crystal, space group, functional, ε′(633 nm), ε″(633 nm)
Ga4BeIr5, P4/mmm, r2SCAN meta-GGA, 2.1, 16